First-principles data

| formula | space group | method | result |
|---|---|---|---|
| HfCrAs2 | P-3m1 | r²SCAN | ρλ figure of merit along the worst transport axis 52.3 ×10⁻¹⁶ Ω m² |
| ScHf2P2 | P4/mbm | r²SCAN | ρλ figure of merit along the worst transport axis 58.4 ×10⁻¹⁶ Ω m² |
| Mg2Pt5CuB2 | P4/mbm | r²SCAN | ρλ figure of merit along the worst transport axis 46.9 ×10⁻¹⁶ Ω m² |
| LaPd2In2 | I4/mmm | r²SCAN | ρλ figure of merit along the worst transport axis 22.7 ×10⁻¹⁶ Ω m² |
| Ba3PdSn3 | C2/m | r²SCAN | ρλ figure of merit along the worst transport axis 235 ×10⁻¹⁶ Ω m² |
| RhAg8 | I4/mmm | r²SCAN | ρλ figure of merit along the worst transport axis 14.1 ×10⁻¹⁶ Ω m² |
| BaCaAl | I4mm | r²SCAN | ρλ figure of merit along the worst transport axis 77.8 ×10⁻¹⁶ Ω m² |
| VNi15Cu4 | P4/mmm | r²SCAN | ρλ figure of merit along the worst transport axis 21.9 ×10⁻¹⁶ Ω m²; transport spin polarisation 28 % |
| YZr2Cu9 | R-3m | r²SCAN | ρλ figure of merit along the worst transport axis 21.1 ×10⁻¹⁶ Ω m² |
| La2MgNi9 | R3m | r²SCAN | ρλ figure of merit along the worst transport axis 24.6 ×10⁻¹⁶ Ω m²; transport spin polarisation -23 % |
| RhIr3Ge4 | Pm | r²SCAN | ρλ figure of merit along the worst transport axis 22.2 ×10⁻¹⁶ Ω m² |
| LaY2MgN | P4/mmm | r²SCAN | ρλ figure of merit along the worst transport axis 22.2 ×10⁻¹⁶ Ω m² |
| CrTeSe4 | C2/m | r²SCAN+rVV10 | ρλ figure of merit along the worst transport axis 513 ×10⁻¹⁶ Ω m² |
| Cu4ZnGe | Cmcm | r²SCAN | ρλ figure of merit along the worst transport axis 15.3 ×10⁻¹⁶ Ω m² |
| Ta3Fe | P21/m | r²SCAN | ρλ figure of merit along the worst transport axis 32.7 ×10⁻¹⁶ Ω m²; transport spin polarisation -16 % |
| Zr5As2Te4 | R-3m | r²SCAN+rVV10 | ρλ figure of merit along the worst transport axis 149 ×10⁻¹⁶ Ω m² |